Simulation summary

We ran r2SCAN on DyS in P63/mmc (remark: 4f levels left out) and found that its calculated E_gap is 0.00 eV.
We ran r2SCAN+rVV10, against HSE06's band edges on a C interstitial in Bi3SbTe6 in P21/m and found that its defect donor level below the conduction band edge is 0.41 eV and its deepest defect energy level (above the VBM or below the CBM, whichever is closer) is 0.44 eV.
When Ga2CaO4 in P21 is calculated with r2SCAN, the formation energy is -2.44 eV/atom.
When the Al2Mo3C(321) surface in P4132 is calculated with r2SCAN+rVV10, the E_surf is 2.64 J/m².
We ran r2SCAN on the Al3Ta4(20-21) surface in P6/mmm and found that its ΔE_H* (r2SCAN) is -0.978 eV.
We ran r2SCAN on the InPtHo(30-32) surface in P-62m and found that its E_surf is 1.24 J/m².
When LaRhCu in Pnma is calculated with r2SCAN, the shear modulus μ is 27 GPa and the elastic modulus is 73 GPa.
When UBaO4 in Pbcm is calculated with HSE06, the calculated E_gap is 4.04 eV.
When AlRuSc in Cmcm is calculated with r2SCAN, the net magnetization is 0.16 μB/atom.
When Mg2BO3F in Pnma is calculated with r2SCAN, the crystal elongation from the Wulff construction is 1.27, the particle flatness (Wulff model) is 1.429, the surface area fraction of the dominant form on the equilibrium crystal shape is 60 %, the Wulff-averaged surface energy is 1.00 J/m², the formation energy of a 5 nm nanoparticle is -3.015 eV/atom and the Wulff shape sphericity Ψ is 0.84.
When interstitial O in Sc2Zr3N4 in P-3m1 is calculated with r2SCAN (remark: with one N atom pushed out of its site, with the framework broken), the Eb of one added O atom is 6.13 eV.
When Hf5Si3 in P63/mcm is calculated with r2SCAN, the net magnetization is 0.00 μB/atom.
We ran r2SCAN on L12 Cu3Pt and found that its ρ is 12.75 g/cm^3, its energy above the lowest-energy combination of other phases is -21 meV/atom and its DOS(EF) is 0.40 per eV per atom.
When SnBa2O4 in P4/mmm is calculated with r2SCAN, the formation energy is -2.58 eV/atom.
We ran HSE06 on Be2CdSe3 in Cmc21 and found that its calculated E_gap is 3.40 eV.
We ran the study of adsorption in HSE06+D4 (starting from r2SCAN's structures) on the (100) surface of rutile TiO2 in P42/mnm (slab: large) and found that its adsorption energy E_ads of OH calculated using HSE06 with the D4 dispersion correction is 2.054 eV.
We ran r2SCAN on the In2La5(110) surface in C2/c and found that its E_vac − EF is 2.74 eV.
We ran r2SCAN, with faces that a learned potential relaxed and DFT didn't on Y3Si5ON9 in Pbcm and found that its energy of formation of a 5 nm nanocrystal based on surface slabs optimised with an ML potential instead of DFT is -1.542 eV/atom.
We ran HSE06 on wurtzite-derived MoZn3N4 and found that its net magnetization is 0.00 μB/atom.
When the BiAu5Pd6(001) surface in Immm is calculated with RPBE, the E_surf is 0.83 J/m².
When IrCaGe3 in I4mm is calculated with r2SCAN, the shear modulus μ is 38 GPa and the elastic modulus is 101 GPa.
We ran r2SCAN on Mn2NiPtSb2 in R3m and found that its average volume per atom is 18.5 Å³ per atom.
When ScCl3 in R-3 is calculated with rev-vdW-DF2, the net magnetization is 0.00 μB/atom.
We ran r2SCAN on BaBi2O4 in C2/m and found that its formation energy is -1.83 eV/atom.
We ran r2SCAN0 on Hf5Sr24SbO36 in P-3 (remark: the magnetic order is undecided) and found that its largest local moment is 0.16 μ_B and its magnetisation μ0M is 0.01 T.
We ran the study of adsorption in HSE06 (starting from r2SCAN's structures) on the (01-12) surface of MgCN2 in R-3m and found that its HSE06 ΔE_ads(H) is 1.66 eV.
We ran r2SCAN on the Hg3Li(10-10) surface in P63/mmc and found that its E_surf is 0.34 J/m².
We ran r2SCAN on AlSr3As3 in Cmce and found that its ρ is 4.24 g/cm^3, its energy above the lowest-energy combination of other phases is -42 meV/atom and its cohesive energy Ec is 3.79 eV/atom. As measured, AlSr3As3 (orthorhombic) has a density of 4.29 g/cm³ (200 K, from X-ray cell).
We ran r2SCAN on Y3ScO6 in Ia-3 and found that its formation energy is -3.84 eV/atom.
When the (331) surface of NaCd in Fd-3m is calculated with r2SCAN, the E_vac − EF is 2.83 eV.
When CoFe2Mn6 in P21/m is calculated with r2SCAN, the average volume per atom is 13.0 Å³ per atom.
We ran r2SCAN+rVV10 on SbTeSe4 in P-1 and found that its surface area fraction of the dominant form on the equilibrium crystal shape is 30 %, its crystal elongation from the Wulff construction is 1.38 and its Wulff shape sphericity Ψ is 0.86.